DFT results

Cd2O4Pt (space group No. 55) was studied in r2SCAN, where its Bader volume averaged over Cd sites equals 14.2 Å^3, its Bader volume averaged over Pt sites equals 12.8 Å^3 and its Bader volume averaged over O sites equals 11.1 Å^3.
Within r2SCAN, ThCr2Si2-type Co2P2Sr (space group No. 139) is found to have a Bader volume averaged over Sr sites of 18.0 Å^3, a Bader volume averaged over Co sites of 11.8 Å^3 and a Bader volume averaged over P sites of 20.4 Å^3.
Within r2SCAN, Ba2Sc3Sn4 (space group No. 14) is found to have a Bader volume averaged over Ba sites of 27.9 Å^3, a Bader volume averaged over Sc sites of 14.8 Å^3 and a Bader volume averaged over Sn sites of 41.6 Å^3.
Hf3N8TaZr4 (space group No. 166) was studied in r2SCAN, where its Bader volume averaged over Hf sites equals 10.8 Å^3, its Bader volume averaged over Zr sites equals 11.7 Å^3, its Bader volume averaged over Ta sites equals 11.6 Å^3 and its Bader volume averaged over N sites equals 12.1 Å^3.
Within r2SCAN, AlCa2Ni3Si4 (space group No. 115) is found to have a Bader volume averaged over Ca sites of 12.4 Å^3, a Bader volume averaged over Ni sites of 15.9 Å^3, a Bader volume averaged over Al sites of 7.2 Å^3 and a Bader volume averaged over Si sites of 19.0 Å^3.
Within r²SCAN+rVV10, BaCu2Te2 (space group No. 62) is found to have a Bader volume averaged over Ba sites of 26.8 Å^3, a Bader volume averaged over Cu sites of 16.0 Å^3 and a Bader volume averaged over Te sites of 34.0 Å^3.
Ba2Pd2Sr (space group No. 71) was studied in r2SCAN, where its Bader volume averaged over Ba sites equals 35.0 Å^3, its Bader volume averaged over Sr sites equals 25.8 Å^3 and its Bader volume averaged over Pd sites equals 40.7 Å^3.
ClGdTe (space group No. 129) was studied in r²SCAN+rVV10, where its Bader volume averaged over Gd sites equals 17.4 Å^3, its Bader volume averaged over Te sites equals 37.3 Å^3 and its Bader volume averaged over Cl sites equals 22.3 Å^3.
La3Sc5 (space group No. 65) was studied in r2SCAN, where its Bader volume averaged over La sites equals 33.1 Å^3 and its Bader volume averaged over Sc sites equals 26.5 Å^3.
CScSeZr (space group No. 187) was studied in r2SCAN, where its Bader volume averaged over Sc sites equals 10.1 Å^3, its Bader volume averaged over Zr sites equals 13.1 Å^3, its Bader volume averaged over C sites equals 17.2 Å^3 and its Bader volume averaged over Se sites equals 25.3 Å^3.
InTa2Ti2 (space group No. 139) was studied in r2SCAN, where its Bader volume averaged over Ti sites equals 12.5 Å^3, its Bader volume averaged over Ta sites equals 20.6 Å^3 and its Bader volume averaged over In sites equals 25.0 Å^3.
Within r²SCAN+rVV10, RuBrCl2 (space group Ama2) is found to have a Bader volume averaged over Ru sites of 13.2 Å^3, a Bader volume averaged over Br sites of 29.7 Å^3 and a Bader volume averaged over Cl sites of 25.7 Å^3.